First-principles data

With r2SCAN+rVV10 shifted to the HSE06 gap, we obtain for TlCmS<sub>2</sub> (space group R-3m, #166) a calculated absorption edge offset above E<sub>g</sub> of 0.75 eV, an optical absorption edge at 10 μm⁻¹ (direct transitions only) of 3.25 eV, a linear absorption coefficient (direct transitions, 589 nm) of 0.00 per μm and an ideal solar cell efficiency for a 0.5 μm thick absorber with direct absorption only of 4.2 %.
Calculations on PbSe (space group Cm) with r2SCAN+rVV10 shifted to the HSE06 gap yield a calculated absorption edge offset above E<sub>g</sub> of 0.13 eV, an optical absorption edge at 10 μm⁻¹ (direct transitions only) of 2.12 eV, a linear absorption coefficient (direct transitions, 589 nm) of 9.1 per μm and an ideal solar cell efficiency for a 0.5 μm thick absorber with direct absorption only of 28.3 %.
Calculations on Tl<sub>3</sub>Re<sub>2</sub>OBr<sub>10</sub> (space group I4/mmm, #139) with r2SCAN+rVV10 shifted to the HSE06 gap yield a calculated absorption edge offset above E<sub>g</sub> of 0.46 eV, an optical absorption edge at 10 μm⁻¹ (direct transitions only) of 1.51 eV, a linear absorption coefficient (direct transitions, 589 nm) of 0.99 per μm and an ideal solar cell efficiency for a 0.5 μm thick absorber with direct absorption only of 17.2 %.
With r2SCAN shifted to the HSE06 gap, we obtain for TlLa<sub>5</sub>S<sub>8</sub> (space group I-4, #82) a calculated absorption edge offset above E<sub>g</sub> of 0.54 eV, an optical absorption edge at 10 μm⁻¹ (direct transitions only) of 3.33 eV, a linear absorption coefficient (direct transitions, 589 nm) of 0.00 per μm and an ideal solar cell efficiency for a 0.5 μm thick absorber with direct absorption only of 7.8 %.
Calculations on AuScSnTe<sub>3</sub> (space group P2<sub>1</sub>/m, #11) with r2SCAN+rVV10 shifted to the HSE06 gap yield a calculated absorption edge offset above E<sub>g</sub> of 0.19 eV, an optical absorption edge at 10 μm⁻¹ (direct transitions only) of 1.60 eV, a linear absorption coefficient (direct transitions, 589 nm) of 38 per μm and an ideal solar cell efficiency for a 0.5 μm thick absorber with direct absorption only of 18.6 %.
With r2SCAN+rVV10 shifted to the HSE06 gap, we obtain for Sr<sub>4</sub>PS<sub>2</sub>Cl (space group I4/mmm, #139) a calculated absorption edge offset above E<sub>g</sub> of 0.08 eV, an optical absorption edge at 10 μm⁻¹ (direct transitions only) of 2.87 eV, a linear absorption coefficient (direct transitions, 589 nm) of 1.6 per μm and an ideal solar cell efficiency for a 0.5 μm thick absorber with direct absorption only of 20.9 %.
With r2SCAN+rVV10 shifted to the HSE06 gap, we obtain for Ca<sub>2</sub>YAgTe<sub>4</sub> (space group P2/m, #10) a calculated absorption edge offset above E<sub>g</sub> of 1.12 eV, an optical absorption edge at 10 μm⁻¹ (direct transitions only) of 2.77 eV, a linear absorption coefficient (direct transitions, 589 nm) of 0.58 per μm and an ideal solar cell efficiency for a 0.5 μm thick absorber with direct absorption only of 11.3 %.
With r2SCAN shifted to the HSE06 gap + spin-orbit coupling, we obtain for Cs<sub>2</sub>NaAlBi<sub>2</sub> (space group Ibam, #72) a calculated absorption edge offset above E<sub>g</sub> of 0.26 eV, an optical absorption edge at 10 μm⁻¹ (direct transitions only) of 1.69 eV, a linear absorption coefficient (direct transitions, 589 nm) of 23 per μm and an ideal solar cell efficiency for a 0.5 μm thick absorber with direct absorption only of 18.9 %.
With r2SCAN+rVV10 shifted to the HSE06 gap, we obtain for Tl<sub>2</sub>CdSiSe<sub>4</sub> (space group I-42m, #121) a calculated absorption edge offset above E<sub>g</sub> of 0.81 eV, an optical absorption edge at 10 μm⁻¹ (direct transitions only) of 2.59 eV, a linear absorption coefficient (direct transitions, 589 nm) of 1.7 per μm and an ideal solar cell efficiency for a 0.5 μm thick absorber with direct absorption only of 12.8 %.
With r2SCAN+rVV10 shifted to the HSE06 gap, we obtain for KTcBr<sub>5</sub> (space group P-1, #2) a calculated absorption edge offset above E<sub>g</sub> of 0.32 eV, an optical absorption edge at 10 μm⁻¹ (direct transitions only) of 2.47 eV, a linear absorption coefficient (direct transitions, 589 nm) of 0.89 per μm and an ideal solar cell efficiency for a 0.5 μm thick absorber with direct absorption only of 18.4 %.
With r2SCAN+rVV10 shifted to the HSE06 gap, we obtain for InOAt (space group Pmmn) a calculated absorption edge offset above E<sub>g</sub> of 0.45 eV, an optical absorption edge at 10 μm⁻¹ (direct transitions only) of 3.25 eV, a linear absorption coefficient (direct transitions, 589 nm) of 3.6 per μm and an ideal solar cell efficiency for a 0.5 μm thick absorber with direct absorption only of 19.6 %.
Calculations on Na3Sc2PuS6 (space group C2/m) with r2SCAN shifted to the HSE06 gap yield a calculated absorption edge offset above E<sub>g</sub> of 0.18 eV, an optical absorption edge at 10 μm⁻¹ (direct transitions only) of 3.19 eV, a linear absorption coefficient (direct transitions, 589 nm) of 0.00 per μm and an ideal solar cell efficiency for a 0.5 μm thick absorber with direct absorption only of 10.4 %.
With r2SCAN+U shifted to the HSE06 gap, we obtain for Mg30NiAlO32 (space group P4/mmm) a calculated absorption edge offset above E<sub>g</sub> of 3.07 eV, an optical absorption edge at 10 μm⁻¹ (direct transitions only) of 6.78 eV, a linear absorption coefficient (direct transitions, 589 nm) of 0.00 per μm and an ideal solar cell efficiency for a 0.5 μm thick absorber with direct absorption only of 0.4 %.
Calculations on PdSnS (space group Pca2<sub>1</sub>, #29) with r2SCAN shifted to the HSE06 gap yield a calculated absorption edge offset above E<sub>g</sub> of 0.49 eV, an optical absorption edge at 10 μm⁻¹ (direct transitions only) of 1.07 eV, a linear absorption coefficient (direct transitions, 589 nm) of 43 per μm and an ideal solar cell efficiency for a 0.5 μm thick absorber with direct absorption only of 6.0 %.
With r2SCAN+rVV10 shifted to the HSE06 gap, we obtain for CsCmSe2 (space group R-3m) a calculated absorption edge offset above E<sub>g</sub> of 0.16 eV, an optical absorption edge at 10 μm⁻¹ (direct transitions only) of 3.27 eV, a linear absorption coefficient (direct transitions, 589 nm) of 0.00 per μm and an ideal solar cell efficiency for a 0.5 μm thick absorber with direct absorption only of 7.5 %.
With r2SCAN+rVV10 shifted to the HSE06 gap, we obtain for Sr5Se7 (space group P-1) a calculated absorption edge offset above E<sub>g</sub> of 0.13 eV, an optical absorption edge at 10 μm⁻¹ (direct transitions only) of 2.94 eV, a linear absorption coefficient (direct transitions, 589 nm) of 0.00 per μm and an ideal solar cell efficiency for a 0.5 μm thick absorber with direct absorption only of 9.7 %.